First-principles data

YCuAl2 (space group C2/m) by DFT (PBEsol) -> density of states within about 0.4 eV of the Fermi level 0.534 states/eV per atom
IrCo2Al3 (space group P4/mmm) by HSE12 -> density of states within about 0.4 eV of the Fermi level 0.290 states/eV per atom, spin polarisation near the Fermi level -31.27 %, largest spin moment on one atom 1.235 μB